crystal & system & functional & remark & result \\
\hline
Zn-doped wurtzite BeO with Zn on 16.7% of cation sites & cell relaxed to zero stress, single Be$_{40}$Zn$_8$O$_{48}$ SQS, all units switched together via the layered hexagonal phase & r²SCAN & not checked against measurements & switching barrier 243.3 meV per formula unit; energy of the reversed state relative to the start, with the dopants left in place 0.3 meV per formula unit \\
polar Pca2₁ phase of Hf$_{0.5}$Zr$_{0.5}$O$_2$ with 6.25 cat.% Al and 3.12 cat.% W & σ = 0, Zr$_{15}$Hf$_{14}$Al$_2$WO$_{64}$ SQS (one configuration), homogeneous P reversal through P4_2/nmc & GGA-PBEsol & not checked against measurements; the tetragonal structure is distorted & switching barrier 34.1 meV per formula unit; energy of the reversed state relative to the start, with the dopants left in place 10.2 meV per formula unit; spontaneous polarization (half the charge switched along c) 48.8 μC/cm² \\
Sc-substituted polar orthorhombic HfO$_2$ with Sc on 6.25% of cation sites and 1.56% of the O sites vacant to compensate it & (001) epitaxial film, +3% biaxial strain, alloy modeled by one Hf$_{30}$Sc$_2$O$_{63}$ SQS, polarization reversal of 32 formula units along the lowest path found without constraints & HSE06 on r²SCAN+rVV10 geometries & not checked against measurements; the path passes a structure below both polar states; its saddle is one of uniform reversal & switching barrier 6.9 meV per formula unit \\
polar o-ZrO$_2$ co-doped with cation-site Al (3.12%) and anion-site Cl (1.56%) & cell relaxed to zero stress, single Zr$_{31}$AlO$_{63}$Cl SQS, all units switched together through Pbcm, oxygen penetrating the cation planes & GGA-PBEsol & not checked against measurements & switching barrier 129.2 meV per formula unit; energy of the reversed state relative to the start, with the dopants left in place 0.2 meV per formula unit; spontaneous polarization (half the charge switched along c) 69.2 μC/cm² \\
Y-substituted polar orthorhombic HfO$_2$ with Y on 6.25% of cation sites and 1.56% of the O sites vacant to compensate it & (001) epitaxial film, -2% biaxial strain, alloy modeled by one Hf$_{30}$Y$_2$O$_{63}$ SQS, polarization reversal of 32 formula units along the lowest path found without constraints & DFT-LDA & not checked against measurements; the path passes a structure below both polar states & switching barrier 31.4 meV per formula unit \\
Sc-substituted polar orthorhombic HfO$_2$ with Sc on 12.5% of cation sites and 3.12% of the O sites vacant to compensate it & (111) epitaxial film, +2% biaxial strain, alloy modeled by one Hf$_{28}$Sc$_4$O$_{62}$ SQS, polarization reversal of 32 formula units along the lowest path found without constraints & r²SCAN & not checked against measurements; the path passes a structure below both polar states & switching barrier 6.0 meV per formula unit \\
polar orthorhombic (Pca21) ZrO2 & (011) film at +2% biaxial strain, uniform polarization reversal with oxygen crossing the cation planes, through Pbcm & GGA-PBEsol & not checked against measurements & switching barrier 134.9 meV per formula unit; spontaneous polarization (half the charge switched along c) 69.5 μC/cm² \\
polar orthorhombic (Pca21) HfO2 with Ce on 12.5% of the cation sites & (001) film at +2% biaxial strain, one quasi-random Hf28Ce4O64 cell, uniform polarization reversal with oxygen crossing the cation planes, through Pbcm & r²SCAN+rVV10 & not checked against measurements & switching barrier 166.5 meV per formula unit; energy of the reversed state relative to the start, with the dopants left in place -0.3 meV per formula unit; spontaneous polarization (half the charge switched along c) 73.5 μC/cm² \\
polar orthorhombic (Pca21) HfO2 with Y on 3.12% of the cation sites and P on 3.12% of the cation sites & stress-free, one quasi-random Hf30YPO64 cell, uniform polarization reversal with the polar and spacer layers swapping roles & HSE06 on r²SCAN+rVV10 geometries & not checked against measurements; may be too low, as this method's own top may lie elsewhere; another path to the same state is lower & switching barrier 39.6 meV per formula unit \\
AlN (wurtzite), Mg content 16.7% and Ti content 16.7% of cation sites & (0001) epitaxial film, +3% biaxial strain, alloy modeled by one Al$_{32}$Mg$_8$Ti$_8$N$_{48}$ SQS, polarization reversal of 48 formula units along the lowest path found without constraints & r²SCAN+rVV10 & not checked against measurements & switching barrier 55.0 meV per formula unit \\
polar orthorhombic (Pca21) ZrO2 with In on 6.25% of the cation sites and compensating vacancies on 1.56% of the O sites & (001) film at 0% biaxial strain, one quasi-random Zr30In2O63 cell, uniform polarization reversal with oxygen crossing the cation planes, through Pbcm & GGA-PBEsol & not checked against measurements & switching barrier 148.9 meV per formula unit; energy of the reversed state relative to the start, with the dopants left in place 10.8 meV per formula unit; spontaneous polarization (half the charge switched along c) 66.9 μC/cm² \\
polar orthorhombic (Pca21) HfO2 with Gd on 6.25% of the cation sites and compensating vacancies on 1.56% of the O sites & (001) film at +2% biaxial strain, one quasi-random Hf30Gd2O63 cell, uniform polarization reversal through the tetragonal structure & r²SCAN+rVV10 & not checked against measurements; the tetragonal structure is distorted & switching barrier 57.1 meV per formula unit; energy of the reversed state relative to the start, with the dopants left in place 21.2 meV per formula unit; spontaneous polarization (half the charge switched along c) 42.2 μC/cm² \\
polar orthorhombic (Pca21) Hf0.5Zr0.5O2 with Sc on 12.5% of the cation sites and compensating vacancies on 3.12% of the O sites & (001) film at -2% biaxial strain, one quasi-random Hf14Zr14Sc4O62 cell, uniform polarization reversal with oxygen crossing the cation planes, through Pbcm & GGA-PBEsol & not checked against measurements; the polar phase is strongly distorted & switching barrier 157.2 meV per formula unit; energy of the reversed state relative to the start, with the dopants left in place 17.9 meV per formula unit; spontaneous polarization (half the charge switched along c) 75.4 μC/cm² \\
Fe-doped wurtzite AlN with Fe on 8.33% of cation sites & no applied stress, one quasirandom Al$_{44}$Fe$_4$N$_{48}$ supercell, lowest-energy route found for polarity inversion of 48 f.u., path unconstrained & r²SCAN & not checked against measurements & switching barrier 87.7 meV per formula unit \\
polar orthorhombic (Pca21) HfO2 with Ti on 6.25% of the cation sites & (001) film at +1% biaxial strain, one quasi-random Hf30Ti2O64 cell, lowest unconstrained path found for polarization reversal in 32 formula units & r²SCAN+rVV10 & not checked against measurements; the path passes a structure below both polar states; the saddle is unconfirmed & switching barrier 22.3 meV per formula unit \\
Lu-substituted polar orthorhombic Hf$_{0.5}$Zr$_{0.5}$O$_2$ with Lu on 6.25% of cation sites and 1.56% of the O sites vacant to compensate it & film orientation (001), biaxial strain +2%, one Hf$_{15}$Zr$_{15}$Lu$_2$O$_{63}$ SQS, switching path: uniform, via Pbcm, oxygen through the cation planes & DFT-LDA & not checked against measurements & switching barrier 145.7 meV per formula unit; energy of the reversed state relative to the start, with the dopants left in place 3.1 meV per formula unit; spontaneous polarization (half the charge switched along c) 67.0 μC/cm² \\